First-principles data

r2SCAN meta-GGA predicts that Rb3K3TeS2Se3 (R3) (+1.5% axial strain along [1-100] at fixed cross-section) has an E_strain of 0.741 meV per atom and a longitudinal stress in uniaxial tension (+) or compression (−) of 0.430 GPa.
PET-OMat-S (machine-learned potential) predicts that MgCdO2 (R-3m) ((0001) biaxial strain, ε∥ = +2%, ε⊥ = 0) has an E_strain of 8.619 meV per atom and a mean biaxial stress (tension positive) of 5.678 GPa.
mBEEF gives Pb5S2Se3 (I4/mmm) (+3% biaxial strain in the (001) plane) an E_strain of 17.73 meV per atom and a mean biaxial stress (tension positive) of 3.187 GPa.
vdW-DF2 predicts that lead chloride (PbCl2) (P2_1/m) (+0.5% (100) biaxial strain) has an E_strain of 0.163 meV per atom and a mean biaxial stress (tension positive) of 0.149 GPa.
GFN1-xTB (tight binding) predicts that WMoS3Se (P3m1) (uniaxial strain ε = +3.6% along [0001]) (remark: doubtful: it relaxed to a cell whose proportions differ from the given one's by over 8%) has an E_strain of 5.003 meV per atom and a longitudinal stress in uniaxial tension (+) or compression (−) of 2.241 GPa.
PET-MAD-S 1.6 (machine-learned potential) gives HfSnO4 (Cmmm) ((100) biaxial strain, ε∥ = -2.25%, ε⊥ = 0) an E_strain of 24.39 meV per atom and a mean biaxial stress (tension positive) of -14.89 GPa.
r²SCAN+rVV10+SOC gives Mg2Zn3S4Te (R3m) ((0001) biaxial strain, ε∥ = +1.5%, ε⊥ = 0) an E_strain of 4.453 meV per atom and a mean biaxial stress (tension positive) of 2.055 GPa.
DFT (PBEsol) gives Pb4SeTe3 (P4/mmm) (-3% (110) biaxial strain) an E_strain of 26.95 meV per atom and a mean biaxial stress (tension positive) of -4.870 GPa.
rVV10 predicts that Y2H2SeS3 (Pm) (uniaxial strain ε = +0.75% along [010]) has an E_strain of 0.275 meV per atom and a longitudinal stress in uniaxial tension (+) or compression (−) of 0.526 GPa.
DFT (PBEsol) predicts that InBiO4 (Cmmm) (-0.75% (001) biaxial strain) has an E_strain of 1.006 meV per atom and a mean biaxial stress (tension positive) of -1.614 GPa.
PET-MAD-S 1.6 (machine-learned potential) predicts that MgAgCl3 (P-31m) (-1.2% (11-20) biaxial strain) has an E_strain of 0.811 meV per atom and a mean biaxial stress (tension positive) of -0.466 GPa.
DFT (PBEsol) predicts that γ-germanium nitride (Fd-3m) (uniaxial strain ε = -2% along [001]) has an E_strain of 3.557 meV per atom and a longitudinal stress in uniaxial tension (+) or compression (−) of -5.678 GPa.
PET-OMAD-S (machine-learned potential) gives AuSiAs (R3m) (uniaxial strain ε = +3% along [11-20]) an E_strain of 4.518 meV per atom and a longitudinal stress in uniaxial tension (+) or compression (−) of 2.082 GPa.
PET-OMat-S (machine-learned potential) gives wurtzite CdSe (P63mc) (-1% biaxial strain in the (10-10) plane) an E_strain of 1.256 meV per atom and a mean biaxial stress (tension positive) of -0.678 GPa.
MACE-MPA-0 (machine-learned potential) predicts that ditantalum silicide (Ta2Si) (P-3m1) ((10-10) biaxial strain, ε∥ = -3%, ε⊥ = 0) has an E_strain of 56.60 meV per atom and a mean biaxial stress (tension positive) of -19.73 GPa.
PET-OMAD-S (machine-learned potential) gives Ga3AlP2As2 (Fmm2) (+1.8% shear strain between [010] and [001]) an E_strain of 1.182 meV per atom and a tangential stress of 0.966 GPa.